Computed values

1. ScCl2(CO)⁻ formation by electron attachment to gas-phase ScCl3(CO) with loss of a neutral chlorine atom: PBE0-D3(BJ)//ωB97X-D3(BJ) (remark: not checked against measurements; a ground state's spin is unsure) 0 K thermochemical threshold energy 3.13 eV